We ran DFT (r2SCAN) on shandite Co3InSnS2 and found that its ΔE_f is -0.33 eV/atom.

When Sc3SbTe (P4/nmm) is calculated with DFT (r2SCAN), the ΔE_f is -1.06 eV/atom.

When Ti5TaO3 (P31m) is calculated with DFT (r2SCAN), the ΔE_f is -1.84 eV/atom.

We ran DFT (r2SCAN) on AgNi2SbTe2 (P63/mmc) and found that its ΔE_f is -0.15 eV/atom.

When AgGaSnF7 (Imma) is calculated with DFT (r2SCAN), the ΔE_f is -2.32 eV/atom.

We ran DFT (r2SCAN) on NaCaVO4 (Cmcm) and found that its ΔE_f is -2.84 eV/atom.

We ran DFT (r2SCAN) on La2CoVO6 (P21/c) and found that its ΔE_f is -2.98 eV/atom.

We ran DFT-PBEsol on Rh7AsP3 (I4/mmm) and found that its ΔE_f is -0.72 eV/atom.

We ran DFT (r2SCAN) on KSc11Se16 (R-3m) and found that its ΔE_f is -1.93 eV/atom.

When KAlSi (P63/mmc) is calculated with DFT (r2SCAN), the ΔE_f is -0.11 eV/atom.

We ran r²SCAN+rVV10 on Rb2LaSb4O12F (R-3) and found that its ΔE_f is -2.07 eV/atom.

When Pd2GeSi (Pmc21) is calculated with DFT (r2SCAN), the ΔE_f is -0.45 eV/atom.